Simulation summary

According to r2SCAN, the (100) surface of FeCoNi (space group I4mm) (4.9 Å film) (remark: doubtful: it includes the strain energy of another functional's geometry) has an E_surf of 2.5 J/m^2.

At the PBE+D3(BJ) level, a nanosheet of Al2PbGeI2 (space group P3m1, trigonal) (1 layer) (remark: doubtful) shows a work function φ of 3.9 eV.

According to r2SCAN, HfWO4 (space group Cmmm) has a mean atomic volume of 12 A^3/atom.

According to PBEsol, a (010) slab of Ti3CN2 (space group C2/c, monoclinic) (13.5 Å film) has a mean NN distance of 2.060 Å, a z_max − z_min of the slab's atomic positions of 12.04 Å and a shortest nearest-neighbor distance of 1.980 Å.

According to PBEsol, titanium niobium germanide (TiNbGe4) (space group F222, orthorhombic) has a mean atomic volume of 16 A^3/atom.

At the PBEsol level, a (010) slab of indium gallium aluminum phosphide (InGa2AlP4) (space group Cm, monoclinic) (9.8 Å film) shows an electron affinity (EA) of 3.9 eV.

At the PBEsol level, a (010) slab of Hg2ZnSSe2 (space group Cm, monoclinic) (6.3 Å film) shows an ionization potential of 5.6 eV.

According to PBEsol, ordered Sn0.25Si0.25Ge0.5 (space group Imm2, orthorhombic) (remark: doubtful: it includes the strain energy of another functional's geometry) has an enthalpy of formation of 0.1 eV per atom.

According to PBE, the (11-20) surface of Cd2SeTe (space group P3m1) (8.9 Å film) has a calculated E_gap of 1.6 eV.

According to vdW-DF2, tantalum tungsten nitride (TaWN2) (space group P3m1, trigonal) (remark: doubtful: it includes the strain energy of another functional's geometry) has an enthalpy of formation of -0.5 eV per atom.

Experiment gives NiO (Fm-3m) a work function of 6.3 eV (photoemission spectroscopy). According to PBEsol, a (110) slab of nickel oxide (space group Fm-3m, cubic) (4.4 Å film) (remark: not the ground state) has a work function φ of 4.8 eV.

According to GLLB-SC, a (100) slab of sodium tellurite (space group Pma2, orthorhombic) (21.2 Å film) has a calculated minimum direct energy gap of 5.127 eV.

At the r2SCAN level, a (001) slab of face-centered cubic iridium (15.3 Å film) shows an E_surf of 3.1 J/m^2.

At the AM05 level, Ti4SnGeO12 (space group C222, orthorhombic) shows an electron effective mass m* of 2.72 m_0.

Experiment gives bulk Ta2O5 (phase not stated) a band gap of 4.2 eV (300 K). At the PBE level, a (010) slab of tantalum pentoxide (space group Cmmm, orthorhombic) (19.7 Å film) shows a calculated E_gap of 1.0 eV.

At the PET-OMat-S+D3(BJ) (machine-learned potential) level, a neutral In-on-Se antisite (site 3 of 3) in In3GaSe3S (space group P3m1) (32-atom cell, from the pure elements) shows a formation enthalpy of 2.5 eV.

At the PBE level, a (11-20) slab of hexagonal indium nitride (3.6 Å film) shows an ionization potential of 5.5 eV.

According to PBE, a (010) slab of ordered NiGe0.5Si0.5 (space group P21/m, monoclinic) (3.4 Å film) has a mean NN distance of 2.260 Å, a z_max − z_min of the slab's atomic positions of 3.102 Å and a shortest nearest-neighbor distance of 2.219 Å.

At the PW91 level, a (110) slab of CoCuAl2 intermetallic (space group P4/mmm, tetragonal) (6.0 Å film) shows a total magnetic moment per atom of 0.1 μB/atom.

At the PBE level, a (100) slab of lithium beryllium arsenide (LiBeAs) (space group P4/nmm, tetragonal) (9.4 Å film) shows a mean NN distance of 2.373 Å, a z_max − z_min of the slab's atomic positions of 7.722 Å and a shortest nearest-neighbor distance of 2.189 Å.

At the PBEsol level, a (100) slab of tetragonal zirconium trialuminide (4.0 Å film) shows an E_surf of 1.9 J/m^2.

At the PBEsol level, S_Se in shandite-type Rh3Pb2Se2 (1 in 8) shows a substitution energy E_sub of -0.3 eV.

At the LDA level, ordered Hf0.75Zr0.25N (space group R-3m, rhombohedral) shows a density of states N(E) averaged over approximately EF ± 0.2 eV of 0.287 states/eV per atom.

Experiment gives Cu2O (cuprite, Pn-3m) an electron affinity of 3.1 eV (300 K, approximate). According to LDA, a (111) slab of cuprite cuprous oxide (9.8 Å film) has an electron affinity (EA) of 4.2 eV.

According to WC, a (11-20) slab of wurtzite lithium chloride (11.8 Å film) (remark: doubtful: it includes the strain energy of another functional's geometry) has an E_surf of 0.2 J/m^2.

At the PBE+D3 level, a nanosheet of BiSbTe3 (space group P2/m, monoclinic) (1 layer) shows an ionization potential of 5.1 eV.

At the PBEsol level, neutral Va_Zn (next to 3 Se and 1 Te) in Zn2HgSeTe2 (space group P3m1, trigonal) (24-atom cell, from the pure elements) shows a formation enthalpy of 1.8 eV.

According to LDA, schafarzikite-type zinc antimonite has a calculated widest gap in the density of states around EF of 2.535 eV and a calculated gap between the highest occupied and lowest unoccupied levels of 2.535 eV.

According to PET-MAD-S 1.6 (machine-learned potential), As substituting for Si (5-fold site) in SrAuSi3 (space group I4mm) (1 in 15) has a substitution energy E_sub of -0.1 eV.

At the LDA (VWN) level, 1T-titanium diselenide shows a density of states N(E) averaged over approximately EF ± 0.2 eV of 0.327 states/eV per atom and a ⟨vF⟩ of 4.257 10⁵ m/s.

At the PET-OMAD-S+D3(BJ) (machine-learned potential) level, Al4AsPSb2 (space group Pm, monoclinic) shows an enthalpy of formation of -0.2 eV per atom.

In experiments on bulk BaSnS2 (monoclinic, P21/c), the band gap is 2.4 eV. According to PBE+D3, a (010) slab of barium tin sulfide (BaSnS2) (space group P21/c, monoclinic) (12.0 Å film) has a calculated minimum direct energy gap of 1.855 eV.